DFT results

m-phase Hf0.5Zr0.5O2 (P21/c) containing germanium at 3.12% and cerium at 3.12% of all cations, no applied stress, one SQS realization with cell contents Hf15Zr15GeCeO64 by r2SCAN+rVV10 => average Born effective charge of Ge 4.45 e, average Born effective charge of Hf 5.19 e, average Born effective charge of Zr 5.27 e, average Born effective charge of Ce 5.44 e, average Born effective charge of O -2.60 e